[PBEsol on rescaled r²SCAN geometries] Ti2AlN (#194), interstitial oxygen atom (O_i), H2O and H2 partial pressures of 1 bar each, compound formation neglected (remark: not checked against measurements; beyond the dilute limit, so only a formal value): log10 of the solubility in O atoms per host atom (100 °C) = 12.8, log10 of the solubility in O atoms per host atom (400 °C) = 5.9, log10 of the solubility in O atoms per host atom (800 °C) = 2.9
[DFT-r2SCAN] MoP (#187), interstitial oxygen atom (O_i), p(O2) = 1 bar, compound formation neglected (remark: not checked against measurements): log10 of the solubility in O atoms per host atom (100 °C) = -8.6, log10 of the solubility in O atoms per host atom (400 °C) = -7.0, log10 of the solubility in O atoms per host atom (800 °C) = -6.2